DFT results

Crystal & Symmetry & Theory & net magnetization [Bohr magnetons per atom] \\
\hline
triclinic NbTeSI$_2$ & No. 2 & r²SCAN+rVV10 & 0.0 \\
monoclinic Pt$_2$Sc$_2$O$_7$ & No. 15 & DFT (r2SCAN) & 0.0 \\
monoclinic AlPoI & No. 14 & r²SCAN+rVV10 & 0.0 \\
tetragonal Pt$_2$CoAl & No. 123 & DFT (r2SCAN) & 0.0 \\